Calculated properties

We ran HSE06 on r2SCAN geometries on an H atom (neighbours In at 1.85 Å (which has 5 O), In at 2.05 Å (5 O); nearest O at 2.83 and 2.91 Å) at an O vacancy holding one H (charge +1; as H on metal; the missing O was bonded to 3 In and 1 Zn; nearest metals In at 2.0 Å, In at 2.4 Å, In at 2.5 Å, Zn at 2.9 Å and In at 3.4 Å) in amorphous In-Ga-Zn oxide (In:Ga:Zn = 5:1:3) (remark: such values missed their lab check, which had only other elements; a learned potential made the glass; the structure isn't a minimum in HSE06) and found that its C_Q(²H) is 0.060 MHz and its asymmetry η_Q of the quadrupole coupling tensor is 0.13. When the reaction MoCp2H2 → MoH2(C5H5)* + C5H5* (MoCp2H2 = bis(cyclopentadienyl)dihydridomolybdenum) at a full inhibitor layer of acetic acid (bound by AcOH → C2H3O2* + ½ H2; 5.6 per nm²) on bare TiN(100) surface (1.78 nm² cell, gas at 10 Pa) is calculated with transition-state theory on r2SCAN+rVV10 (remark: not checked against measurements; from a constrained structure, not a true saddle; with estimated vibrations), the log10 of the pre-exponential factor for the reaction from the adsorbed state in s⁻¹ at 250 °C is 12.3 and the log10(k/s⁻¹) from the adsorbed state at 250 °C is -33.6.